Calculated properties

Crystal & Case & Theory & Remark & Result \\
\hline
H-covered Cu(111) at a coverage of 13.7 H atoms/nm², starting from the clean surface & reaction 1/2 H2(g) → H(surface), 0.66 nm² surface cell & rev-vdW-DF2//r2SCAN+rVV10 & r2SCAN+rVV10 missed its lab check & coverage-averaged reaction energy, 0 → this coverage -0.17 eV; mean differential reaction energy over the coverage step from 9.1 per nm² to this coverage -0.11 eV \\
surface-hydroxylated m-HfO$_2$(001) having 7.6 bridging hydroxyls (OH) per nm² and then taking up 5.7 HCl/nm² & reaction HCl(g) → HCl(surface, split or whole), 1.05 nm² surface cell & HSE06//r2SCAN+rVV10 & not checked against measurements; a rebuilt layer, which a real surface needn't reach & coverage-averaged reaction energy, 0 → this coverage -0.89 eV; mean differential reaction energy over the coverage step from 3.8 per nm² to this coverage -0.14 eV \\
O-covered Al(111) at a coverage of 29.0 O atoms/nm², starting from the clean surface & reaction 1/2 O2(g) → O(surface), 0.83 nm² surface cell & r2SCAN+rVV10 & this method missed its lab check; a rebuilt layer, which a real surface needn't reach & coverage-averaged reaction energy, 0 → this coverage -5.24 eV; mean differential reaction energy over the coverage step from 21.8 per nm² to this coverage -5.49 eV \\
Si(100) 2×1 with both atoms of every dimer bearing one H, and Br in place of 5.1 H per nm² & reaction H(surface) + 1/2 Br2(g) → Br(surface) + 1/2 H2(g), 1.18 nm² surface cell & RPBE//r2SCAN+rVV10 & r2SCAN+rVV10 missed its lab check on metals & coverage-averaged reaction energy, 0 → this coverage -1.09 eV \\